Compound  Symmetry  Case  Functional  Remark  Result
unsupported 8-cation-layer (011) slab cleaved from ferroelectric o-Hf₀.₅Zr₀.₅O₂ (Pca21)  -  polar axis c, Hf and Zr in alternate planes, with 1 × (O²⁻ added on the positive face and O²⁻ taken off on the negative face) per 37 Å² cell  LDA on r2SCAN+rVV10 geometries  not checked against measurements; includes the effect of the field from its faces' net charge; it may have no barrier to the lower form; only metastable  excess energy per surface area (mean of both faces, relative to the crystal) 1.920 J/m²; energy relative to the bulk monoclinic (P21/c) phase 604.8 meV per cation
tin–osmium neutral-atom pair in isolation  -  lowest potential curve found, separated-atom asymptote set to zero  scalar-relativistic ωB97M-V  not checked against measurements; lacks spin-orbit coupling, which matters here  interaction energy (1.8 Å apart) 7.011 eV; interaction energy (2 Å apart) 0.428 eV; interaction energy (2.2 Å apart) -2.009 eV
Mg₅Tl₂  Ibam, #72  relaxed using the r2SCAN functional, c the shortest axis and b the longest  r2SCAN+SOC  -  mean Fermi velocity 8.11 ×10⁵ m/s
amorphous phase of InGaZnO₄ (270 K/ps quench)  -  O atom (bonded to 1 In and 2 Ga at 1.89 to 2.14 Å), pristine structure from quench run 6  LAK on r2SCAN geometries  such values missed their lab check; a learned potential made the glass  quadrupole coupling C_Q of ¹⁷O 4.95 MHz
gas-phase dissociative ionization e⁻ + SnCl4(PMe3) → SnCl4 + PMe3⁺ + 2 e⁻  -  -  PBE0-D3(BJ)//ωB97X-D3(BJ)  not checked against measurements  thermochemical threshold energy at 0 K 8.59 eV
corundum (aluminium oxide)  -  substitutional Ni impurity at the Al site (Ni_Al), defect density 1e20 cm-3, -1 charge state, 2 unpaired spins, 300 K, BTE-RTA, electron-phonon scattering not included  HSE06 (partly with r2SCAN force constants) + T-matrix and Boltzmann transport  the same calculation in r2SCAN missed its lab check on dopants that give free carriers; the defect's scattering is probably a little low; leaves out scattering by the defect's spin or reorientation  phonon frequency (below which 50% of the heat is carried) 4.4 THz; phonon mean free path (below which 50% of the heat is carried) 55 nm
fluorine-decorated oxygen vacancy close to the a-Al₂O₃/bixbyite-In₂O₃(001) interface  -  7.3 Å away from interface 1, within the bixbyite In₂O₃  HSE06  one site in one model; not checked against measurements  binding energy (positive if bound) relative to a free F atom (charge +1 before and after) 5.74 eV; binding energy (positive if bound) relative to a free F atom (Fermi level at the VBM of bixbyite In2O3) 3.09 eV; binding energy (positive if bound) relative to a free F atom (Fermi level at mid-gap of bixbyite In2O3) 4.39 eV; binding energy (positive if bound) relative to a free F atom (Fermi level at the CBM of bixbyite In2O3) 5.69 eV
methyl-functionalized amorphous SiO₂ (model of SiOCH) with 2.8 Si-CH₃/nm² and 1.4 OH/nm²  -  reaction O-H* + Ru(C6H6)(chd) → O-Ru(C6H6)(chd·H)* (Ru(C6H6)(chd) = (benzene)(1,3-cyclohexadiene)ruthenium) at a full inhibitor layer of acetic acid (bound by AcOH + OH* → C2H3O2* + H2O; 0.7 per nm²), cell footprint 1.45 nm², gas pressure set to 10 Pa  transition-state theory on r2SCAN+rVV10  not checked against measurements; a spectator ligand has slipped on or left its metal; from a constrained structure, not a true saddle; one patch of a glass that a learned potential made; the product can fall back, so it assumes a further step that takes 1 s; the slab may have a lower form; with estimated vibrations  log10 of the net rate per site in s⁻¹, ignoring competing reactions (150 °C) -24.9; log10 of the net rate per site in s⁻¹, ignoring competing reactions (250 °C) -23.1; log10 of the net rate per site in s⁻¹, ignoring competing reactions (350 °C) -21.9
(2×1)-reconstructed Si(100) with one H on every dimer atom after H→I exchange of 6.8 per nm²  -  reaction H(surface) + 1/2 I2(g) → I(surface) + 1/2 H2(g), surface area of 1.18 nm² per cell  HSE06//r2SCAN+rVV10  r2SCAN+rVV10 missed its lab check on metals  mean reaction energy (from zero up to this coverage) -0.58 eV
dissociation step *Zn(C₂H₅)₂F → *Zn(C₂H₅)F + *C₂H₅ on the (110) facet of W  -  -  harmonic transition-state theory on optB88-vdW//rev-vdW-DF2  the same calculation in rev-vdW-DF2 missed its lab check on barriers; an adsorbate has partly split  log10 of the forward rate constant in s⁻¹ (200 °C) 12.7; log10 of the forward rate constant in s⁻¹ (300 °C) 12.8; log10 of the forward rate constant in s⁻¹ (400 °C) 12.9; log10 of the backward rate constant in s⁻¹ (300 °C, per site at unit coverages) 6.3
silicon nitride wet-etch step in which water, aided by NH₃, cleaves the Si-N bond of the model cluster SiF₃-N(SiH₃)₂ in aqueous solution  -  3 additional explicit H₂O, etchant at 1 mol L⁻¹, associative reaction path  ωB97M-V/SMD//B3LYP-D4  this method missed its lab check  electronic energy of the fourth transition state relative to the separated reactants (Si-N breaks and H transfer) -56.8 kJ/mol; electronic energy of the product complex relative to the separated reactants -140.0 kJ/mol
a single Ir adatom on Ir(111) with Ta in a quarter of its top layer  -  -  transition-state theory on r2SCAN+rVV10  not checked against measurements; the program warned about an electronic state; the added element's arrangement is assumed  rate per path of hopping in the easiest direction (25 °C) 190 s⁻¹; rate per path of hopping in the easiest direction (100 °C) 21000 s⁻¹; rate per path of hopping in the easiest direction (250 °C) 4.4e+06 s⁻¹; rate per path of hopping in the easiest direction (400 °C) 8.6e+07 s⁻¹
amorphous Ga-Zn-O with Ga:Zn = 1:2  -  O atom (bonded to 2 Ga and 1 Zn; 2.28 Å from the defect) at an O vacancy (charge +2; the missing O was bonded to 2 Ga and 2 Zn; nearest metals Ga at 2.1 Å, Zn at 2.4 Å, Zn at 2.8 Å, Ga at 3.0 Å and Zn at 3.4 Å)  LAK on r2SCAN geometries  such values missed their lab check; a learned potential made the glass; includes a lasting rearrangement of the glass  quadrupole coupling C_Q of ¹⁷O 5.20 MHz
polar tetragonal (P4mm) BaTiO₃(001) slab between the (001) faces of two short-circuited silver electrodes  -  17 cation planes thick, ending in BaO, fcc Ag strained to fit the film, abrupt single-domain model, planes counted from the interface that the polarization points away from  r2SCAN+rVV10  not checked against measurements  mean cation Bader charge in cation plane 7 1.56 e; mean cation Bader charge in cation plane 8 2.30 e; mean cation Bader charge in cation plane 9 1.56 e; mean cation Bader charge in cation plane 10 2.30 e; mean cation Bader charge in cation plane 11 1.56 e; mean cation Bader charge in cation plane 12 2.30 e
[Fe(C₄H₅O₆)(H₂O)₄]2+ in water  -  octahedral, sextet, ligand bound by 1 alcohol OH and 1 carboxyl O, protonated at alcohol O, carboxyl O and coordinated alcohol O; ligand, in any protonation state: L-tartrate  B3LYP-D4/C-PCM with no outer waters  -  bond length from Fe to the ligand's carboxyl O 1.922 Å; bond length from Fe to the ligand's alcohol OH 2.112 Å; shortest bond length from Fe to water 2.035 Å; longest bond length from Fe to water 2.068 Å
reaction AlH(CH₃)₂* + NiCl₂* → AlH(CH₃)₂Cl* + NiCl* on the Al/Ni-terminated NiAl(110) surface  -  -  optB88-vdW//rev-vdW-DF2  the same calculation in rev-vdW-DF2 missed its lab check; only an estimate, as no saddle converged; further bonds break past the saddle  activation barrier from the separately adsorbed reactants 0.97 eV
α-ThSi2-type lanthanum digermanide  -  relaxed using the r2SCAN functional  LAK + Boltzmann transport with a constant mean free path  not checked against measurements  transverse orbital magnetoresistance Δρ/ρ (averaged over three axes, with field times mean free path at 100 T nm) 3.1 %; transverse orbital magnetoresistance Δρ/ρ (averaged over three axes, with field times mean free path at 1000 T nm) 80 %; longitudinal orbital magnetoresistance Δρ/ρ (averaged over three axes, with field times mean free path at 100 T nm) 1.8 %; longitudinal orbital magnetoresistance Δρ/ρ (averaged over three axes, with field times mean free path at 1000 T nm) 30 %
gas-phase ligand exchange Pt(CH3)3Cp + AlH3 → PtH(CH3)3 + AlH2Cp  -  -  r2SCAN-D4//ωB97X-D3(BJ)  not checked against measurements; a species has a lower, rearranged form  reaction enthalpy at 298 K 69.9 kJ/mol
NH₂/NH-terminated amorphous Si₃N₄ (4.3 NH₂/nm², 4.3 NH/nm²)  -  MoCl5 adsorbed on a full inhibitor layer of HCOOH (bound by HCOOH + NH2* → CHO2* + NH3; 4.3 per nm²), A = 1.16 nm² per cell  transition-state theory on r2SCAN+rVV10  not checked against measurements; one patch of a glass that a learned potential made; the slab has a lower form; with estimated vibrations  Arrhenius activation energy of molecular desorption (400 °C) 1.09 eV; log10 of the prefactor of molecular desorption in s⁻¹ (400 °C) 17.7; log10 of the rate constant of molecular desorption in s⁻¹ (250 °C) 7.1; log10 of the rate constant of molecular desorption in s⁻¹ (400 °C) 9.5; log10 of the rate constant of molecular desorption in s⁻¹ (550 °C) 10.9
gaseous AlF3(CO)  -  -  PBE0-D3(BJ)  -  Al-F distance (centre to ligand) 1.643 Å; Al-C distance (centre to ligand) 2.190 Å; intrinsic atomic orbital charge on the central Al 1.61 e; Bader charge on the central Al 2.57 e
bare Mo(110) slab  -  surface Mo atom (bonded to 10 Mo, and to S of the adsorbate; level with the adsorbate-free surface's top heavy atom) beside intact adsorbed thiophene, surface coverage 0.89 nm⁻²  r2SCAN on r2SCAN+rVV10 geometries  at best metastable, as a reacted form is lower  Bader charge of Mo (ground state) 0.20 e; Bader charge of Mo (with the core hole, counting its charge) -0.24 e
zinc blende gallium monoarsenide  -  substitutional F impurity at the As site (F_As), charge +1, spin 1/2, about Cs symmetry, nucleus: F with 2 Ga at 2.04 to 2.05 Å, part of the defect, 3.13 Å from the atom with the most spin  r2SCAN on HSE06 geometries  this charge is never the stable one; in a test radical the isotropic part was over 25% off the all-electron value  isotropic ¹⁹F hyperfine coupling a 485 MHz; axial ¹⁹F hyperfine coupling b (A∥ = a + 2b) 28.6 MHz
zinc blende GeSi  -  B in an interstitial position (Bᵢ), ordered model, q = +1, n_def = 1×10²⁰ cm⁻³, without phonon-carrier scattering  PBEsol (partly with r2SCAN force constants) + T-matrix and Boltzmann transport  the same calculation in r2SCAN missed its lab check on dopants that give free carriers; from a small supercell, whose images affect the defect strongly; the real, disordered material conducts heat much less well  lattice thermal conductivity at 300 K (free paths limited by boundaries to 20 nm) 7.19 W/(m K); lattice thermal conductivity at 300 K (free paths limited by boundaries to 100 nm) 15.1 W/(m K); lattice thermal conductivity at 300 K (free paths limited by boundaries to 1000 nm) 34.1 W/(m K)
Si₂H₆* → SiH₃SiH₂* + H* on Si-terminated TiSi(210) (b < c < a)  -  -  RPBE//rev-vdW-DF2  not checked against measurements; an adsorbate has partly split  reaction energy (each species adsorbed separately) -0.22 eV